Computed values

Calculations on the point defect Rh(i) in CoSi2 (Fm-3m) with r2SCAN yield a point-defect relaxation volume from a 192-site supercell calculation of 9.1 Å3, a nearest defect atom–Si distance of 2.46 Å and a Bader charge of the Rh defect atom of -0.81 e.
Calculations on the point defect Nb(Ru) in Ru (P63/mmc) with r2SCAN yield a point-defect relaxation volume from a 216-site supercell calculation of 4.3 Å3, a nearest defect atom–Ru distance of 2.68 Å and a Bader charge of the Nb defect atom of 1.31 e.
With DD-r²SCAN, we obtain for the point defect As(i) in CuAu-I ordered InGaAs2 (alloy with ordered site occupancies, energetically preferred defect structure taken separately for each charge) (remark: not checked against measurements) a defect relaxation volume in charge state +1 at EF = E_VBM of 31.7 Å3, a defect relaxation volume in charge state +1 at EF = E_CBM of 47.6 Å3, a sensitivity of the defect formation energy to biaxial tensile strain in the (001) plane, charge state +1, electron chemical potential at the VBM of -258 meV/%, a formation energy change per unit tensile strain under uniaxial stress along [100] (tetragonal axes), lowest value over orientations, q = +1, EF at the valence band maximum of -142 meV/% and a max ∂E_form/∂ε for uniaxial stress along tetragonal [100], tension positive, maximum taken over orientations, charge state q = +1, εF = VBM of -111 meV/%.
With RPBE, we obtain for the point defect Sb(Ti) in C54 TiSi2 (Fddd) (remark: not checked against measurements) a relaxation volume ΔV_rel of 14.2 Å3, a strain derivative of the formation energy under tensile biaxial strain in the (001) plane of -116 meV/% and a ∂E_form/∂ε for [100] uniaxial loading with free lateral relaxation, tensile strain positive of -18 meV/%.
Calculations on the point defect Pt(Zr) in m-ZrO2 (lowest formation energy configuration for each q) with r2SCAN (remark: not checked against measurements) yield a defect relaxation volume in charge state -2 at EF = E_VBM of 5.4 Å3, a defect relaxation volume in charge state -2 at EF = E_CBM of 5.1 Å3, a sensitivity of the defect formation energy to biaxial tensile strain in the (001) plane, charge state -2, electron chemical potential at the VBM of -189 meV/% and a strain coefficient of the formation energy for uniaxial stress along [100], tension positive, charge state q = -2, EF = VBM of -75 meV/%.
Calculations on the point defect Pd(i) in low quartz (SiO2) (lowest-energy state along the hop path) with HSE06 (remark: a rival form or path lies close; not checked against measurements) yield a defect relaxation volume in charge state +1 at EF = E_VBM of 14.4 Å3 and a defect relaxation volume in charge state +1 at EF = E_CBM of 31.3 Å3.
With r2SCAN, we obtain for O trapped at a vacancy of Ti in Ti2N (P42/mnm) (O next to 5 Ti and 2 N) (remark: rough, from a coarse k-mesh) a relaxation volume ΔV_rel of -2.3 Å3.
Calculations on Co on In's site in bixbyite In2O3 (Ia-3) (in its lowest form at each charge) with r2SCAN (remark: not checked against measurements) yield a defect relaxation volume in charge state -1 at EF = E_VBM of -4.1 Å3 and a defect relaxation volume in charge state -1 at EF = E_CBM of -9.5 Å3.
With r2SCAN, we obtain for a vacancy of O next to a vacancy of Zr in ZrSiO4 (I41/amd) (in its lowest form at each charge) (remark: not checked against measurements) an Ω_rel at q = 0 of 5.1 Å3, a strain derivative of the formation energy in charge state 0 under tensile biaxial strain in the (001) plane of -22 meV/%, a strain derivative of the defect formation energy for uniaxial stress along [100] (tensile strain positive), charge state 0, minimum over defect orientations of -116 meV/% and a highest slope of formation energy vs. tensile strain among defect orientations, uniaxial stress along [100], charge 0 of 95 meV/%.
With RPBE, we obtain for the point defect H(i) in face-centered cubic Au (lowest-energy state along the hop path) (remark: the same calculation in PBEsol missed its lab check) a relaxation volume ΔV_rel of 5.1 Å3.
With r2SCAN, we obtain for Pt on Si's site next to a vacancy of Si in diamond cubic Si (Fd-3m) (in its lowest form at each charge) a defect relaxation volume in charge state -2 at EF = E_VBM of -40.2 Å3, a defect relaxation volume in charge state -2 at EF = E_CBM of -34.6 Å3, a sensitivity of the defect formation energy to biaxial tensile strain in the (001) plane, charge state -2, electron chemical potential at the VBM of 308 meV/%, a strain derivative of the defect formation energy for uniaxial stress along [110] (tensile strain positive), charge state -2, EF at the VBM, minimum over defect orientations of 69 meV/% and a max ∂E_form/∂ε for [110] uniaxial stress, tension positive, maximum taken over orientations, charge state q = -2, εF = VBM of 220 meV/%.
Calculations on H(i)–H(i) in A-La2O3 (lowest formation energy configuration for each q) with HSE06 (remark: not checked against measurements) yield an Ω_rel at q = 0 of 2.6 Å3, a strain derivative of the formation energy in charge state 0 under tensile biaxial strain in the (001) plane of -49 meV/%, a strain derivative of the defect formation energy for uniaxial stress along [100] (tensile strain positive), charge state 0, minimum over defect orientations of -19 meV/% and a highest slope of formation energy vs. tensile strain among defect orientations, uniaxial stress along [100], charge 0 of -3 meV/%.